DFT results

formula, symmetry, theory, result
MnFe2Rh3 intermetallic, P4/mmm, r²SCAN, manganese 3d density of states at the Fermi energy per eV per manganese atom 0.11; iron 3d density of states at the Fermi energy per eV per iron atom 0.30; rhodium 4d density of states at the Fermi energy per eV per rhodium atom 0.097
YMg5Ni2 intermetallic, Immm, r²SCAN, yttrium 4d density of states at the Fermi energy per eV per yttrium atom 0.97; nickel 3d density of states at the Fermi energy per eV per nickel atom 0.50
AuSb, Cmcm, r2SCAN+rVV10, gold 5d density of states at the Fermi energy per eV per gold atom 0.11; antimony 5s density of states at the Fermi energy per eV per antimony atom 0.031; antimony 5p density of states at the Fermi energy per eV per antimony atom 0.58
Ti3Zn7, C2/m, r²SCAN, titanium 3d density of states at the Fermi energy per eV per titanium atom 1.11; zinc 3d density of states at the Fermi energy per eV per zinc atom 0.012